Calculated properties

Q: What does DFT-HSE06 give for Mg on Al's site next to interstitial H in θ-Al2O3 in C2/m (charge +1, spin 1/2, on the Al site with 6 O at a mean 1.93 Å, about C1 symmetry, nucleus: O with 2 Al at 1.73 Å and 1 Mg at 1.94 Å, 2.82 Å from the atom with the most spin) (remark: HSE06, which gave the structure, may spread the hole too far)?
A: The l = 1 component of the spin population in the atom's PAW sphere is 0.026 electrons.

Q: What does DFT-HSE06 give for Mg on Al's site next to Mg on Al's site in wurtzite AlN in P63mc (charge +1, spin 3/2, about C1 symmetry, nucleus: N with 3 Al at 1.86 to 1.89 Å and 1 Mg at 2.01 Å, 3.18 Å from the atom with the most spin)?
A: The l = 1 component of the spin population in the atom's PAW sphere is 0.149 electrons.

Task: estimate the DFT-HSE06 result for the O–O complex (O$_{\mathrm{i}}$–O$_{\mathrm{i}}$) in orthorhombic HfO$_{2}$ (hafnium(IV) oxide) in Pca2$_{1}$ (charge +1, spin 1/2, about C1 symmetry, nucleus: O with 3 Hf at 2.07 to 2.16 Å, 2.63 Å from the atom with the most spin) (remark: this charge is never the stable one; the electron may be partly the host's own).
Answer: l = 1 component of the spin population in the atom's PAW sphere 0.016 electrons

Task: estimate the DFT-HSE06 result for Al on Zr's site next to C on O's site in monoclinic ZrO2 in P21/c (charge 0, spin 1/2, on the O site with 3 Zr at a mean 2.09 Å, about C1 symmetry, nucleus: O with 3 Zr at 2.10 to 2.19 Å, 2.76 Å from the atom with the most spin) (remark: this charge is never the stable one).
Answer: l = 1 component of the spin population in the atom's PAW sphere 0.025 electrons